| formula | space group | system | method | remark | result |
|---|---|---|---|---|---|
| W2RuAl5 | P4/mmm | - | AM05 | - | V/N 14.6 A^3/atom |
| ordered Ge0.25Si0.75 | P3m1 | at 0.5 GPa | GFN1-xTB (tight binding) | - | harmonic mean of the directional hole effective masses 0.319 m_e |
| ordered Ge1.5Si1.5N4 | Imm2 | - | DFT (PBE) | doubtful | E_form -0.41 eV atom⁻¹ |
| PbCdSe2 | P3m1 | - | TASK | - | calculated minimum vertical band gap 2.190 eV |
| Ti2Ru4IrAl3 | P4mm | (001) plane strained biaxially by -2.4%, remaining dimensions unchanged | RPBE | doubtful: the k-mesh, or the interpolation on it, may be too coarse | density of electronic states g(E) within roughly 0.2 eV on either side of the Fermi level 0.436 states/eV per atom |
| Cu4NH | P-43m | -1.2% (001) biaxial strain | DFT (PBEsol) | without LO-TO splitting | ω_max(Γ) 1396 1/cm |
| Na2Mg2CS | P4mm | - | SevenNet-l3i5 (machine-learned potential) | - | V/N 18.1 A^3/atom |
| zinc-blende HgTe | - | uniaxial [110] strain of +1.6%, laterally clamped | MACE-MPA-0 (machine-learned potential) | - | E_strain 1.844 meV atom⁻¹; stress along the uniaxial loading direction (positive for tension) 1.000 GPa |